Calculated properties

NiCoRuNb (Pmmm) by DFT (PBE) -> electronic DOS in a window of about ±0.2 eV centered on the Fermi energy 0.856 states/eV per atom, average Fermi velocity 3.110 10⁵ m/s, spin polarisation of the electronic states near the Fermi level -8.79 %, maximum local spin moment 0.831 Bohr magnetons
Ni2Zn2SbAs (P4mm), -1.5% uniaxial strain along [001], other dimensions held by DFT (PBEsol) -> electronic DOS in a window of about ±0.2 eV centered on the Fermi energy 0.395 states/eV per atom, σ_uniaxial (tensile > 0) -3.136 GPa